{"formula": "monoclinic Pb5Ge4Si7", "sg": "Pm", "case": "shear strain of +3.6% between the [010] and [001] directions", "xc": "BLYP", "calculated bandgap [eV]": 0.0}